{"compound": "trigonal SiO₂", "space_group": "P3₁21, #152", "system": "low-quartz structure, stretched by the same strain along both in-plane axes of (112̄0), thickness free to change", "method": "r2SCAN meta-GGA", "remark": "not checked against measurements; in r2SCAN an instability sets in before the peak", "ideal strength normalized by the biaxial modulus": 0.413}